| Crystal | Case | Theory | Remark | Result |
|---|---|---|---|---|
| unsupported (101) nanosheet comprising 8 cationic layers of orthorhombic Pca21-ZrO$_2$ | polar axis c, with 2 H2O taken up on each face and 1 × (H⁺ taken off on the positive face and H⁺ added on the negative face) per 37 Å² cell | r2SCAN+rVV10 | the same calculation in HSE06 missed its lab check; sensitive to the arrangement of H; the k-mesh can miss a band edge | ionisation energy I from bulk E$_v$ at the surface with positive bound charge 6.69 eV; IE from the bulk valence band edge (P⁻ face) 5.67 eV |
| isolated slab with 6 metal-atom layers built from bulk non-polar Pbcn Hf$_{0.5}$Zr$_{0.5}$O$_2$ in the (001) orientation | indexed on a 5.0 × 5.7 × 5.2 Å cell, Hf and Zr in alternate planes, bare | HSE06 on r2SCAN+rVV10 geometries | not checked against measurements; the k-mesh can miss a band edge | E$_{vac}$ − E$_{VBM}$ averaged over both surfaces 7.57 eV; E$_{ea}$ averaged over the two sides 2.44 eV; computed band gap (counting any surface states) 5.13 eV |